Calculated properties

## N-doped Si (Fd-3m, 3.12 at.% substitutional N, 1.5×10²¹ cm⁻³), ordered neutral dopants, r2SCAN lattice parameters of the pristine host, site symmetry 3m, spin-orbit coupling neglected
LAK on r2SCAN geometries results
remark: not checked against measurements; another form is close in energy, and other methods may prefer it
N share of the CB edge: 6.5 %
minority-minus-majority spin splitting of the conduction band minimum (CBM): -0.251 eV

## InGaZnO₄ (amorphous, low density, 4.75 g/cm³), O atom (bonded to 2 In and 1 Ga at 1.84 to 2.13 Å), pristine structure from quench run 3
DFT (r2SCAN) results
remark: such values missed their lab check; a learned potential made the glass
¹⁷O quadrupole coupling constant (C_Q): 5.12 MHz
ηQ: 0.36

## loss of one H atom from adsorbed CHNH₂ to the Si/Ti-terminated Ti₅Si₃(0001) surface, leaving CHNH* and H*
harmonic transition-state theory on RPBE//rev-vdW-DF2 results
remark: the program warned about an electronic state; its magnetic state may differ from rev-vdW-DF2's
base-10 logarithm of the forward reaction rate constant in s⁻¹ at 200 °C: 1.0
base-10 logarithm of the forward reaction rate constant in s⁻¹ at 300 °C: 3.1
base-10 logarithm of the forward reaction rate constant in s⁻¹ at 400 °C: 4.6

## 2H-MoS₂ (#194), point defect Alᵢ
DD-RSH-CAM results
remark: a lower state may be missing; this method missed its lab check on levels
ZPL position for electron capture by a center of charge +2: 1.07 eV
Franck–Condon relaxation energy on electron trapping by the +2 charge state: 0.03 eV
emission peak energy for radiative electron capture in charge state +2: 1.05 eV
luminescence band width at 300 K for capture of an electron by the defect with charge +2: 0.09 eV

## clean W(110) vs. amorphous SiO₂ with 4.1 OH/nm², initial uptake of tetrakis(ethylmethylamido)hafnium after the inhibitor acetic acid (100 Pa; a full layer wherever it stays), p_precursor = 10 Pa
transition-state theory on r2SCAN+rVV10 (no better than guessing on published processes) results
remark: this method missed its lab check on sticking probabilities; first steps on ideal surfaces, not a film's selectivity; one patch of a glass that a learned potential made; the slab has a lower form; this approach missed its lab check on selectivity; uptake on SiO2 is rough; uptake on W(110) is rough
log10 of the relative uptake rate on W(110) versus SiO₂ at 150 °C: -38.6
log10 of the relative uptake rate on W(110) versus SiO₂ at 250 °C: -31.1

## clean (0001) facet of Ru, (cyclopentadienyl)tris(dimethylamido)hafnium adsorbed on a full inhibitor layer of butanal (bound by butanal → C4H7O* + ½ H2; 3.8 per nm²), less one molecule per cell,, A = 1.57 nm², P = 10 Pa
transition-state theory on rev-vdW-DF2//r2SCAN+rVV10 results
remark: not checked against measurements; the inhibitors move aside, over an unknown barrier; with estimated vibrations
log10(θ) at adsorption-desorption equilibrium for the intact molecule, 250 °C, reactions ignored: -9.0

## the aqueous cleavage of the Si-N bond of Si(OSi(OH)3)(OH)2-NHSiH3 (a cluster model of nitride with silica on it) by water (helped by H3PO4), 3 further explicit waters, etchant at 1 mol/L, associative path
r2SCAN-D4/SMD//B3LYP-D4 results
remark: this method missed its lab check; ωB97M-V's Si-N barriers are far below those from measured etch rates
Gibbs free energy of activation ΔG‡ at 25 °C for the greatest climb from the reactants or any previously reached minimum: 30.7 kJ mol⁻¹
per-bond log10 TST rate (rate in s⁻¹) for 1 M etchant at T = 25 °C: 7.4

## an antiparallel bilayer of boron phosphide on WS2 midway between AbA Ba and AbA Cb stacking, sites lettered from the bottom, anions in capitals, strained to a common lattice
optB86b-vdW results
remark: not checked against measurements; sensitive to the choice of valence shells
energy relative to AbA Ba stacking: -5.28 meV per unit cell
perpendicular distance between facing atomic planes of neighbouring layers: 3.437 Å

## gaseous IrF3(OH)⁺, singlet, cation of: trifluoro(hydroxo)iridium
ωB97X-D3(BJ) results
remark: a ground state's spin is unsure
widest F–Ir–O angle: 117 degrees

## polar o-Hf₀.₅Zr₀.₅O₂ with 6.25% of the cations replaced by Ge, lattice-matched to the polar phase's (001) plane under +2% biaxial strain, own minimum-energy orientation, cation disorder from a single Hf₁₅Zr₁₅Ge₂O₆₄ SQS
HSE06 on r2SCAN+rVV10 geometries results
remark: not checked against measurements
energy referenced to the polar Pca21 film: -13.2 meV per formula unit

## Pca2_1 ZrO₂ (101) slab in vacuum (8 cation layers), polar along c, 1 N_O (positive face) and 1 F_O (negative face) per 37 Å² surface cell
r2SCAN+rVV10 results
remark: not checked against measurements; the k-mesh can miss a band edge
Eea relative to the bulk conduction-band edge (positively polarised face): 2.11 eV
bulk-referenced electron affinity (negative polarization face): 3.03 eV

## MgCp2 adsorbed on 4H-SiC(0001), with one OH on each top Si atom, associative (non-dissociative) adsorption at 1.02 nm⁻²
r2SCAN+rVV10 results
remark: an idealized termination
d_min(H_ads···O_surf), nonbonded: 2.42 Å

## initially clean MgO(100) with 0.7 adsorbed HBr molecules per nm², reaction HBr(g) → HBr(surface, split or whole), 1.41 nm^2 surface supercell
rev-vdW-DF2//r2SCAN+rVV10 results
remark: not checked against measurements
integral reaction energy at this coverage, averaged from zero coverage: -1.26 eV

## a-InGaZnO (In:Ga:Zn = 1:4:1), Ga atom (bonded to 4 O; 3.65 Å from the defect) at interstitial H (charge -1; as H on metal; nearest metals Ga at 1.6 Å, Zn at 2.5 Å, Ga at 2.7 Å, In at 2.9 Å and In at 3.3 Å)
DFT (r2SCAN) results
remark: not checked against measurements; a learned potential made the glass; usually not the lowest form at this charge; without the cell's charged background, about 0.2 eV higher per unit of positive charge; with the core hole its sign may differ
Ga 1s XPS binding energy shift (initial-state approximation) referenced to the mean of all Ga sites in the defect-free film: -0.04 eV
defect-induced initial-state shift in the Ga 1s binding energy of the same atom: -0.36 eV

## CNH₂ adsorbed on Ru/Si-terminated CsCl-type RuSi(110)
rev-vdW-DF2 results
net Bader charge of the adsorbate: -0.85 e
ΔΦ upon adsorption (1 adsorbate per 0.97 nm²): -0.83 eV
harmonic ν_max of the adsorbate: 3448 cm⁻¹

## wurtzite AlN with Ca on 8.33% of the cation sites and Si on 8.33% of the cation sites, stress-free, one quasi-random Al40Ca4Si4N48 cell
DFT (r2SCAN) results
remark: the same calculation in r2SCAN+rVV10 missed its lab check
thickness-mode electromechanical coupling coefficient kt²: 6.8 %